DFT results

crystal & space group & theory & N(E) within ~0.4 eV of E$_F$ [states/eV per atom] & degree of spin polarisation around E$_F$ [%] & highest spin moment of any atom [Bohr magnetons] \\
\hline
Hf$_2$ZrTa$_3$Fe$_6$ & Cmmm & r2SCAN+rVV10 & 0.660 & 28.03 & 1.295 \\